Calculated properties

Compound, Space group, Method, Real relative permittivity (n² − k²) at 633 nm, ε2 at 633 nm
Ca4Mg3In2, P-3m1, DFT-r2SCAN, -7.6, 13
La2PtIn, Cmcm, DFT-r2SCAN, -4.1, 14
Ag6ZnAl, P-6m2, DFT-r2SCAN, -19, 6.0
TaMnRu2, Fm-3m, DFT-r2SCAN, 13, 27
V2FeNi, P4/mmm, DFT-r2SCAN, 0.76, 20
Y2RhPt, Amm2, DFT-r2SCAN, 0.24, 24
HfSbSe4, C2/m, r²SCAN+rVV10, 11, 7.3
YZrGa4, Immm, DFT-r2SCAN, 3.8, 18